Calculated properties

1. ThCr2Si2-type ScCo2Si2, Pt incorporated on the Co sublattice, on 1 of 10 sublattice sites: PBE (remark: doubtful: it includes the strain energy of another functional's geometry) substitution energy -0.43 eV
2. Ga3AlAs4 (space group P-4m2, #115), Si incorporated on the Ga sublattice (site 1 of 2), doped at 1 in 12, biaxially strained by +1% in the (001) plane: PBEsol (remark: doubtful) substitution energy 1.21 eV
3. Sn3SiGe2C6 (space group Cm), Ga substituting for Ge, 1 in 6: PBE substitution energy 0.55 eV
4. Al2B3As5 (space group Cm, #8), C incorporated on the As sublattice (site 4 of 5), on 1 of 15 sublattice sites: SevenNet-0 (machine-learned potential) substitution energy 1.60 eV